Simulation summary

Task: estimate the r²SCAN result for V12MnGe3 (Pmmm).
Answer: theoretical density 6.98 g/cm³, energy above the convex hull of competing phases 15 meV per atom, E_coh 4.74 eV atom⁻¹ and electronic density of states at the Fermi level N(EF) 0.82 per eV per atom

Q: What does r2SCAN+rVV10 give for manganese iridium oxide (MnIrO4) (#65)?
A: The theoretical density is 8.63 g/cm³, the energy above the convex hull of competing phases is 38 meV per atom, the E_coh is 5.24 eV atom⁻¹ and the electronic density of states at the Fermi level N(EF) is 0.27 per eV per atom.

Task: estimate the r2SCAN+rVV10 result for Li2PbI4 (Cmmm).
Answer: theoretical density 5.17 g/cm³, energy above the convex hull of competing phases 21 meV per atom and E_coh 2.81 eV atom⁻¹

Q: What does r²SCAN give for MoRu6Al5 (Immm)?
A: The theoretical density is 8.57 g/cm³, the energy above the convex hull of competing phases is -3 meV per atom, the E_coh is 5.78 eV atom⁻¹ and the electronic density of states at the Fermi level N(EF) is 0.38 per eV per atom.

Q: What does r²SCAN give for intermetallic Dy2Ni2Hg (#65)?
A: The theoretical density is 10.86 g/cm³, the energy above the convex hull of competing phases is -24 meV per atom and the electronic density of states at the Fermi level N(EF) is 0.62 per eV per atom.

Q: What does r²SCAN give for hafnium titanium zinc nitride (HfTiZnN) (#63)?
A: The theoretical density is 9.32 g/cm³, the energy above the convex hull of competing phases is -14 meV per atom, the E_coh is 5.53 eV atom⁻¹ and the electronic density of states at the Fermi level N(EF) is 0.44 per eV per atom.

Q: What does r²SCAN give for cobalt gallium germanide (Co2GaGe) (#225)?
A: The theoretical density is 9.17 g/cm³, the energy above the convex hull of competing phases is 87 meV per atom, the E_coh is 4.10 eV atom⁻¹ and the electronic density of states at the Fermi level N(EF) is 0.31 per eV per atom.

Q: What does r²SCAN give for holmium titanium tantalum oxide (HoTiTaO6) (#14)?
A: The theoretical density is 7.78 g/cm³ and the energy above the convex hull of competing phases is -3 meV per atom.

Q: What does r²SCAN give for intermetallic TmPd6Bi (#123) (NM calculation)?
A: The theoretical density is 12.47 g/cm³ and the electronic density of states at the Fermi level N(EF) is 0.332 per eV per atom.

Experiment gives Cs2Te (Pnma) a density of 4.3 g/cm³ (pycnometric).
Task: estimate the r²SCAN result for Cs2Te (Pnma).
Answer: theoretical density 4.09 g/cm³, energy above the convex hull of competing phases -166 meV per atom and E_coh 2.45 eV atom⁻¹

In experiments on MgSb2O6 (bystromite, P42/mnm), the density is 5.7 g/cm³ (natural mineral).
Q: What does r²SCAN give for magnesium antimonate (#162)?
A: The theoretical density is 5.75 g/cm³, the energy above the convex hull of competing phases is 72 meV per atom and the E_coh is 4.53 eV atom⁻¹.

Q: What does r²SCAN give for Li3GdSb2 (P-3m1)?
A: The theoretical density is 5.39 g/cm³, the energy above the convex hull of competing phases is -18 meV per atom and the E_coh is 3.27 eV atom⁻¹.